Computed values

APB with fault vector 1/2[1 -1 1] lying on (2 3 1) in ScAl of the CsCl type
functional: r²SCAN
interfacial excess volume per unit area: 0.28 Å
shortest Al–Al interatomic distance: 2.66 Å
min. Al-Sc interatomic distance, d_min: 2.86 Å
shortest Sc–Sc interatomic distance: 3.13 Å